Calculated properties

formula & system & theory & remark & free-to-bound emission linewidth at 0 K (electron capture in charge state 0) [eV] \\
\hline
monoclinic HfO$_2$ & vanadium incorporated on the hafnium sublattice, total magnetic moment 1 μB for q = 0 and 2 μB for q = -1 & HISS & such values missed their lab check & 0.64 \\